First-principles data

According to PBEsol, VF<sub>2</sub>(001) (space group P4<sub>2</sub>/mnm) (8.1 Å film) has an E<sub>vac</sub> − E<sub>F</sub> of 2.45 eV.